Simulation summary

* AsB5P7Sc3 (Pm): r²SCAN (remark: doubtful: it includes the strain energy of another functional's geometry) energy of mixing from Sc3B5As8 and Sc3B5P8 in the Pm structure 22.52 meV/atom